ωB97M-V//ωB97X-D3(BJ) predicts that the gas-phase dissociative ionization e⁻ + nBuSH → CH3CH2CH2CH2S⁺ (rearranged) + H + 2 e⁻ (parent molecule: 1-butanethiol) (remark: not checked against measurements) has a thermochemical threshold energy at 0 K of 9.78 eV.
CCSD(T)//ωB97X-D3(BJ) gives I atom loss from gaseous CFClI2 to form CFClI (remark: not checked against measurements) a bond dissociation energy at 0 K of 1.82 eV.
optB88-vdW//rev-vdW-DF2 predicts that the reaction MoOCl4(g) + 1/2 (CH3)3CNH2(g) → Mo(s) + 1/2 CH3CN(g) + CO(g) + 4 HCl(g) (remark: this method missed its lab check, putting depositions too far uphill) has an electronic reaction energy of 4.13 eV, a reaction free energy with each gas at 1 bar (200 °C) of 0.93 eV, a reaction free energy with each gas at 1 bar (300 °C) of 0.37 eV and a reaction free energy with each gas at 1 bar (400 °C) of -0.20 eV.
DFT-LDA gives wurtzite GaN with 8.33% Lu on the cation sublattice (film orientation (0001), -2% biaxial strain, single quasi-random Ga44Lu4N48 supercell, mono-domain) (remark: the same calculation in r2SCAN+rVV10 missed its lab check) a piezoelectric constant d33,f of a clamped film (along its normal) of 1.74 pm/V.
LAK ΔSCF on r2SCAN geometries gives a Zn atom (neighbours O at 1.97, 2.02 and 2.06 Å; H at 1.62 Å; nearest metal Zn at 2.69 Å; 1.62 Å from the defect) at interstitial H (charge -1; as H on metal; nearest metals Zn at 1.6 Å, Zn at 1.7 Å, Zn at 3.2 Å, Zn at 3.2 Å and Zn at 3.2 Å) in amorphous ternary oxide containing gallium and zinc in a mole ratio of 1 to 5 (remark: not checked against measurements; a learned potential made the glass; usually not the lowest form at this charge; without the cell's charged background, about 0.2 eV higher per unit of positive charge) a core-level Zn 2p binding-energy shift (relative to its element's mean in the defect-free film) of 0.34 eV.
ωB97M-V//ωB97X-D3(BJ) predicts that the gas-phase dissociative ionization e⁻ + InMe2(StBu) → InMe(StBu)⁺ + CH3 + 2 e⁻ (remark: not checked against measurements) has a thermochemical threshold energy at 0 K of 8.77 eV.
r2SCAN meta-GGA predicts that an O atom (bonded to 2 In, 1 Ga and 1 Zn; 2.81 Å from the defect) at interstitial H (charge -1; as H on metal; nearest metals Zn at 1.6 Å, Zn at 1.9 Å, In at 2.5 Å, Zn at 2.7 Å and In at 2.8 Å) in amorphous InGaZnO4 quenched at 3 K/ps (remark: not checked against measurements; a learned potential made the glass; usually not the lowest form at this charge; includes a lasting rearrangement of the glass; without the cell's charged background, about 0.2 eV higher per unit of positive charge; with the core hole its sign may differ) has an initial-state O 1s binding-energy shift (relative to its element's mean in the defect-free film) of -0.21 eV and an initial-state O 1s binding-energy shift (relative to the same atom without the defect) of 0.03 eV.
PBEsol on HSE06 geometries gives a Ga antisite on the As site (GaAs) in GaAs (gallium monoarsenide) (charge +1, spin 3/2, about Td symmetry, nucleus: Ga with 4 Ga at 2.56 to 2.59 Å, part of the defect and with the most spin) (remark: the ground state is unsure) a net spin on the atom (in its Voronoi cell) of 0.611 electrons.
transition-state theory on optB88-vdW//r2SCAN+rVV10 gives the reaction O-H* + SiHCl3 → O-SiHCl2* + HCl on amorphous Al2O3 surface with an OH density of 7.2 nm⁻² (at a gas pressure of 10 Pa, in a 1.11 nm² simulation cell) (remark: r2SCAN+rVV10 missed its lab check on sticking probabilities; includes a surface proton's move; one patch of a glass that a learned potential made; other bonds change too; the slab has a lower form) a log10 of the net rate per site in s⁻¹, ignoring competing reactions (150 °C) of 4.3, a log10 of the net rate per site in s⁻¹, ignoring competing reactions (250 °C) of 4.3, a log10 of the net rate per site in s⁻¹, ignoring competing reactions (350 °C) of 4.2 and a log10 of the net rate per site in s⁻¹, ignoring competing reactions (450 °C) of 4.1.
ωB97M-V//ωB97X-D3(BJ) gives CCl⁻ formation by gas-phase elimination of atomic F from CFCl⁻ (remark: not checked against measurements) a dissociation energy at 0 K of 4.85 eV.
ωB97M-V//r2SCAN+rVV10 predicts that the reaction O-H* + Ru(PhEt)(Et-chd) → O-Ru(PhEt)(Et-chd·H)* (Ru(PhEt)(Et-chd) = (1-ethyl-1,4-cyclohexadiene)(ethylbenzene)ruthenium) on hydroxylated m-ZrO2(-111) slab carrying 4.5 bridging OH per nm² (in-plane cell area 1.33 nm²) (remark: r2SCAN+rVV10 missed its lab check on barriers; a lower path may exist) has an activation barrier (from the adsorbed state) of 1.45 eV and a transition-state energy (relative to the separated reactants) of 0.21 eV.
harmonic transition-state theory on r2SCAN+rVV10//rev-vdW-DF2 gives the elementary step CCCCC* → CCCC* + C* on Mo3Si(110) with Si termination (remark: the same calculation in rev-vdW-DF2 missed its lab check on barriers; the barrier may be far too high, as the path may not begin at the reactant's lowest pose) a log10 of the forward rate constant in s⁻¹ (200 °C) of -3.2, a log10 of the forward rate constant in s⁻¹ (300 °C) of -0.4, a log10 of the forward rate constant in s⁻¹ (400 °C) of 1.6 and a log10 of the backward rate constant in s⁻¹ (300 °C, per site at unit coverages) of 8.6.
PBE0-D3(BJ)//ωB97X-D3(BJ) predicts that gaseous SiCl3(NH3) (name: amminetrichlorosilicon) (remark: not checked against measurements) has a vertical ionization energy of 7.91 eV, an adiabatic ionization energy of 5.39 eV, a vertical electron affinity of 1.14 eV, an adiabatic electron affinity (the anion is in loosely held pieces) of 2.71 eV and an anion vertical detachment energy (the anion is in loosely held pieces) of 3.88 eV.
rev-vdW-DF2 gives hydrogen loss from adsorbed SiHF2 (SiHF2* → SiF2* + H*) on the Si/Ti-terminated C54-TiSi2(131) slab with bulk axes a < b < c (remark: this method missed its lab check) an activation barrier from the adsorbed reactant of 0.59 eV.
PBEsol on rescaled r2SCAN geometries (VASP) predicts that Si_In at the (111) intrinsic stacking fault in cubic InAs (indium monoarsenide) (F-43m, #216) (net charge +1 e) (remark: not checked against measurements; uncertain by about 0.005 eV from the potential step across the fault) has a segregation energy (on the site nearest the fault plane, negative if bound, from the side of the polar fault on which the guest's energy is lower) of 0.020 eV and a segregation energy (on the lowest site near the fault, negative if bound, from the side of the polar fault on which the guest's energy is lower) of -0.008 eV.
B3LYP-D4/C-PCM with no outer waters predicts that aqueous [FeCl2(OH)(H2O)]⁻ (distorted tetrahedral, quintet) has a highest harmonic wavenumber of 3828 cm-1.